{"formula": "Sn4SiGe3", "sg": "Cm", "case": "uniaxial [001] strain of +1%, laterally clamped", "xc": "PBEsol", "E(ε) − E(0) [meV per atom]": 0.796, "σ (uniaxial, tension positive) [GPa]": 0.953}